transition-state theory on rev-vdW-DF2//r²SCAN+rVV10 predicts that the reaction [C2H3O2]* + Hf(MeCp)2Me(OMe) → Me* + [C2H3O2]Hf(MeCp)2(OMe) (Hf(MeCp)2Me(OMe) = methoxo(methyl)bis(methylcyclopentadienyl)hafnium) at a full inhibitor layer of acetic acid (bound by AcOH + OH* → C2H3O2* + H2O; 3.4 per nm²) on amorphous SiO2 with 4.1 OH/nm² (1.45 nm² slab cell, gas phase at 10 Pa) (remark: not checked against measurements; an unconfirmed saddle; one patch of a glass that a learned potential made; the slab has a lower form; with estimated vibrations) has a log10 of the first-order rate constant for reaction of the adsorbed species, in s⁻¹, at 250 °C of -6.4. transition-state theory on rev-vdW-DF2//r²SCAN+rVV10 predicts that the reaction [C2H6N]* + Ru(EtCp)(dmpd) → dmpd* + [C2H6N]Ru(EtCp)* (Ru(EtCp)(dmpd) = (2,4-dimethylpentadienyl)(ethylcyclopentadienyl)ruthenium) at a full inhibitor layer of bis(dimethylamino)dimethylsilane (bound by SiMe2(NMe2)2 → SiC4H12N* + C2H6N*; 1.1 per nm²), less one molecule per cell, on pristine (100) surface of TiN (1.78 nm² slab cell, gas phase at 10 Pa) (remark: not checked against measurements; a structure isn't fully relaxed; from a constrained structure, not a true saddle; its electronic state is in doubt; with estimated vibrations) has a log10 of the first-order rate constant for reaction of the adsorbed species, in s⁻¹, at 250 °C of -24.1. transition-state theory on ωB97M-V//r²SCAN+rVV10 gives the reaction HfCp2Me2 → Hf(C5H5)2Me* + Me* (HfCp2Me2 = bis(cyclopentadienyl)dimethylhafnium) on amorphous HfO2 with 6.7 OH/nm² (1.19 nm² slab cell, gas phase at 10 Pa) (remark: r2SCAN+rVV10 missed its lab check on sticking probabilities; a lower path may exist; one patch of a glass that a learned potential made; with estimated vibrations) a log10 of the first-order rate constant for reaction of the adsorbed species, in s⁻¹, at 250 °C of -1.2. transition-state theory on optB88-vdW//r²SCAN+rVV10 gives the reaction HfCl4 → HfCl3* + Cl* at a full inhibitor layer of diethyl disulfide (bound by Et2S2 → 2 C2H5S*; 2.7 per nm²) on bare W(110) (1.48 nm² cell, gas at 10 Pa) (remark: not checked against measurements; from a constrained structure, not a true saddle; the inhibitors move aside, over an unknown barrier; the top may be a constrained point on the way into the layer; with estimated vibrations) a log10 of the first-order rate constant for reaction of the adsorbed species, in s⁻¹, at 250 °C of 7.9. transition-state theory on optB88-vdW//r²SCAN+rVV10 predicts that the reaction N-H* + Hf(NMe2)4 → N-Hf(NMe2)3* + HNMe2 (Hf(NMe2)4 = tetrakis(dimethylamido)hafnium) at a full inhibitor layer of butanoic acid (bound by nPrCOOH + NH2* → C4H7O2* + NH3; 4.3 per nm²) on a-Si3N4 with an areal density of 4.3 per nm² for NH2 and 4.3 per nm² for NH (1.16 nm² slab cell, gas phase at 10 Pa) (remark: not checked against measurements; from a constrained structure, not a true saddle; its edge-sharing tetrahedra may be unusually reactive; one patch of a glass that a learned potential made; the slab has a lower form; with estimated vibrations) has a log10 of the first-order rate constant for reaction of the adsorbed species, in s⁻¹, at 250 °C of -40.7. transition-state theory on rev-vdW-DF2//r²SCAN+rVV10 gives the reaction GaCl3 → GaCl2* + Cl* on amorphous Al2O3 with 7.2 OH/nm² (1.11 nm² slab cell, gas phase at 10 Pa) (remark: this method missed its lab check on sticking probabilities; a higher saddle may lie on the way; includes a surface proton's move; one patch of a glass that a learned potential made; other bonds change too; the slab has a lower form) a log10 of the first-order rate constant for reaction of the adsorbed species, in s⁻¹, at 250 °C of 7.9. transition-state theory on optB88-vdW//r²SCAN+rVV10 gives the reaction Hf(NO3)4 → HfN4O12* (with its ring open) at a full inhibitor layer of butanethiol (bound by BuSH → C4H9S* + ½ H2; 5.7 per nm²), less one molecule per cell, on pristine Ru(0001) (1.57 nm² slab cell, gas phase at 10 Pa) (remark: not checked against measurements; from a constrained structure, not a true saddle; the adsorbed precursor is ionized, so this holds only at about one per cell; the inhibitors move aside, over an unknown barrier; the top may be a constrained point on the way into the layer; with estimated vibrations) a log10 of the first-order rate constant for reaction of the adsorbed species, in s⁻¹, at 250 °C of 12.4. transition-state theory on optB88-vdW//r²SCAN+rVV10 predicts that the reaction [C8H20NSi]* + HfCp(NMe2)3 → NMe2* + [C8H20NSi]Hf(C5H5)(NMe2)2* (HfCp(NMe2)3 = (cyclopentadienyl)tris(dimethylamido)hafnium) at a full inhibitor layer of butyl(dimethylamino)dimethylsilane (bound by SiMe2(nBu)(NMe2) → SiC8H20N* + ½ H2; 1.3 per nm²), less one molecule per cell, on pristine Cu(111) (1.48 nm² slab cell, gas phase at 10 Pa) (remark: not checked against measurements; from a constrained structure, not a true saddle; with estimated vibrations) has a log10 of the first-order rate constant for reaction of the adsorbed species, in s⁻¹, at 250 °C of -13.6.